Computed values

Task: estimate the HSE06 result for monoclinic calcium thallium bromide (CaTl2Br4) in No. 12.
Answer: avg. distance from Tl to its 8 NNs 3.516 Å

Q: What does HSE06 give for monoclinic Rb5TlC2O6F2 in No. 6?
A: The avg. distance from Tl to its 8 NNs is 2.965 Å and the avg. distance from Rb to its 8 NNs is 3.033 Å.